First-principles data

NbRu2Cu in P4/mmm
functional: MACE-MPA-0 (machine-learned potential)
remark: doubtful: it relaxed to a cell whose proportions differ from the given one's by over 8%
shear modulus (Hill average): 90.64 GPa
Young's modulus (Hill average): 243.0 GPa
elastic constant C11: 363.3 GPa
elastic constant C12: 134.1 GPa
elastic constant C13: 249.8 GPa
elastic constant C33: 339.5 GPa

Al₃InN₄ in No. 156, at 4 GPa
functional: DFT-PBEsol
computed smallest direct gap: 1.421 eV

In2SnS in R-3m
functional: hybrid DFT (HSE06)
volume: 25.3 Å³/atom

Au₄Rb₄SeS₃ in No. 44
functional: DFT (r2SCAN)
mean electronic relative permittivity: 4.213
long-wavelength refractive index (mean over directions): 2.053

AgIrRu₂ in No. 47
functional: DFT (r2SCAN)
energy of formation: 0.39 eV/atom

SrBa₃SSe₃ in No. 47
functional: r2SCAN+D3(BJ)-ATM
mean electronic relative permittivity: 4.687
long-wavelength refractive index (mean over directions): 2.165

BiAuBa₂ in No. 225
functional: DFT-PBEsol
lowest optical phonon at the zone centre (negative if imaginary): 33.28 cm⁻¹

BiLi₄K₂As in No. 25
functional: rVV10
remark: doubtful: the gap is so narrow that the bands may be inverted
hole mass (harmonic mean over directions): 0.178 m_e

GaIn₃Zn₂O₈ in No. 166
functional: hybrid DFT (HSE06)
computed band gap: 3.12 eV

HgIn4Sb4Se in R3m
functional: PET-OMat-S (machine-learned potential)
elastic constant C44: 14.50 GPa
Poisson's ratio (Hill average): 0.316
longitudinal speed of sound in a polycrystal: 3.266 km/s
transverse speed of sound in a polycrystal: 1.694 km/s
elastic Debye temperature: 171.6 K

Na3Sr3Zn3Bi2As in Imm2
functional: DFT-PBEsol
shear modulus (Hill average): 15.71 GPa
Young's modulus (Hill average): 40.19 GPa
highest zone-centre vibration of the computed cell: 166.2 cm⁻¹
energy of mixing from NaSrZnBi and NaSrZnAs in the F-43m structure: -6.789 meV/atom
Poisson's ratio (Hill average): 0.279
longitudinal speed of sound in a polycrystal: 3.133 km/s

Ge₂S₃Se in No. 1
functional: rVV10
remark: doubtful: it relaxed to a cell whose proportions differ from the given one's by over 8%
highest zone-centre vibration of the computed cell: 401.9 cm⁻¹